amorphous InGaZnO4, O atom (neighbours Zn at 1.95 Å (which has 5 O), Ga at 2.06 Å (5 O), In at 2.10 Å (5 O), In at 2.21 Å (6 O); 2.57 Å from the defect) at an O vacancy with one H 2.9 Å away (charge 0; as H on metal; the missing O was bonded to 3 In and 1 Ga; the metals nearest to the vacant site are In at 1.8 Å, In at 2.2 Å, Ga at 2.2 Å, In at 3.4 Å and In at 3.6 Å); LAK on r²SCAN geometries (remark: not checked against measurements; a learned potential made the glass; it may ionize in a larger cell; this form is never the stable one in HSE06); ¹⁷O a_iso -33.4 MHz; ¹⁷O HFC tensor principal value of least magnitude -24.0 MHz; oxygen-17 principal hyperfine parameter A of intermediate magnitude -24.4 MHz; ¹⁷O hyperfine tensor eigenvalue of greatest magnitude -51.6 MHz